First-principles data

formula & symmetry & case & method & remark & ground-state Bader charge of Cd [e] & shift in the QTAIM atomic charge of Cd from its value in the defect-free crystal [e] \\
\hline
zinc-blende CdTe & F-43m & vacancy of Te, charge 0, atom: Cd with 1 Cd at 2.82 Å and 3 Te at 2.99 to 3.14 Å, 2.0 Å from the defect & DFT-r2SCAN & the vacancy's electrons may be shared out unevenly & 0.36 & -0.24 \\